Computed values

BaGaGeH (space group P3m1)
functional: r2SCAN meta-GGA
Psp: 37.6 μC/cm2
ferroelectric switching barrier (upper bound): 88.2 meV atom⁻¹
polar well depth ΔE per atom (upper bound): 88.2 meV atom⁻¹
intrinsic coercive field Ec (upper bound): 26.9 MV/cm
nonpolar reference energy per atom above the polar state: 88.2 meV atom⁻¹

Ba2ZnF6 (space group I4/mmm), p-type conduction
functional: HSE06 + spin-orbit coupling
thermopower at 300 K for a doping level of 1e+18 cm⁻³: 791 μV K⁻¹
thermopower at 300 K for a doping level of 1e+19 cm⁻³: 593 μV K⁻¹
thermopower at 300 K for a doping level of 1e+20 cm⁻³: 395 μV K⁻¹
thermopower at 300 K for a doping level of 1e+21 cm⁻³: 200 μV K⁻¹

Pb3GeO5 (space group P21), CB electrons
functional: r2SCAN + spin-orbit coupling
(PF/τ)_max (300 K): 4.9 ×10¹⁰ W/(m K² s)
(PF/τ)_max (600 K): 14 ×10¹⁰ W/(m K² s)
(PF/τ)_max (900 K): 23 ×10¹⁰ W/(m K² s)

Ba7Ti2Nb4O21 (space group R-3m)
functional: r2SCAN meta-GGA
rms vibrational amplitude of barium in the c direction at 298 K: 0.082 angstrom
rms thermal displacement of Ba atoms normal to the c axis at 298 K: 0.080 angstrom
rms vibrational amplitude of titanium in the c direction at 298 K: 0.063 angstrom
rms thermal displacement of Ti atoms normal to the c axis at 298 K: 0.067 angstrom
rms vibrational amplitude of niobium in the c direction at 298 K: 0.061 angstrom
rms thermal displacement of Nb atoms normal to the c axis at 298 K: 0.064 angstrom

Sm2Ta2O7Cl2 (space group C2/m)
functional: r2SCAN meta-GGA
remark: without LO-TO splitting
maximum zone-center phonon frequency (no LO-TO splitting): 863 cm^-1

MgCuP (space group Pnma)
functional: HSE06 + spin-orbit coupling
intrinsic a-axis conductivity per unit relaxation time (σa/τ) at T = 300 K: 0.00013 ×10¹⁸ per Ω m s
intrinsic a-axis conductivity per unit relaxation time (σa/τ) at T = 600 K: 0.045 ×10¹⁸ per Ω m s
intrinsic a-axis conductivity per unit relaxation time (σa/τ) at T = 900 K: 0.41 ×10¹⁸ per Ω m s
intrinsic b-axis conductivity normalised by the relaxation time τ at 300 K: 0.00032 ×10¹⁸ per Ω m s
intrinsic b-axis conductivity normalised by the relaxation time τ at 600 K: 0.091 ×10¹⁸ per Ω m s
intrinsic b-axis conductivity normalised by the relaxation time τ at 900 K: 0.74 ×10¹⁸ per Ω m s

NaLiNb2Se4 (space group P-3m1)
functional: r2SCAN meta-GGA
specific heat capacity at constant volume cV (T = 298 K): 0.347 J/g·K

KYW2O8 (KYW) (space group C2/c), p-type conduction
functional: r2SCAN + spin-orbit coupling
remark: The holes are so heavy that they may hop rather than move in bands, which the calculation assumes
thermopower at 600 K for a doping level of 1e+18 cm⁻³: 804 μV K⁻¹
thermopower at 600 K for a doping level of 1e+19 cm⁻³: 606 μV K⁻¹
thermopower at 600 K for a doping level of 1e+20 cm⁻³: 407 μV K⁻¹
thermopower at 600 K for a doping level of 1e+21 cm⁻³: 210 μV K⁻¹